DFT results

Calculations on an In dangling bond (back-bonded to two As and one O) near the HfO2/In-terminated InAs(001) interface (0.3 Å into the InAs from interface 1, the upper cation-terminated (001) face of InAs against HfO2, total charge +1, reaction: In-H + H in a bond of the channel → bare In + H2) with HSE06 (remark: one path at one site in one model; the bonds that change differ from those named; not checked against measurements) yield an energy of the initial state relative to the neutral dangling bond alone, H2 in the gas and a hole at the valence edge of InAs of -0.73 eV, an energy of the transition state relative to the neutral dangling bond alone, H2 in the gas and a hole at the valence edge of InAs of 0.07 eV and an energy of the final state relative to the neutral dangling bond alone, H2 in the gas and a hole at the valence edge of InAs of -0.84 eV.